Within r²SCAN and r²SCAN+rVV10, BiCa3P (space group Pnma) is found to have a maximum polar-mode LO frequency ωLO of 345 cm⁻¹. CoMgTeO6 (space group P-31c) was studied in r²SCAN+U and HSE06, where its maximum polar-mode LO frequency ωLO equals 749 cm⁻¹. Within r²SCAN, delafossite copper aluminum oxide (space group R-3m) is found to have a maximum polar-mode LO frequency ωLO of 881 cm⁻¹. Within r²SCAN, InNaSi2O6 clinopyroxene is found to have a maximum polar-mode LO frequency ωLO of 1152 cm⁻¹. Within r²SCAN, Ba2Zn2P2O11Te (space group P21/c) is found to have a maximum polar-mode LO frequency ωLO of 1115 cm⁻¹. Within r²SCAN, WAl2O6 (space group P42/mnm) is found to have a maximum polar-mode LO frequency ωLO of 868 cm⁻¹. TiCoF6 (space group R-3) was studied in r²SCAN+U and HSE06, where its maximum polar-mode LO frequency ωLO equals 720 cm⁻¹. Within r²SCAN, ordered ZnSe0.75S0.25 (space group R3m) is found to have a maximum polar-mode LO frequency ωLO of 329 cm⁻¹.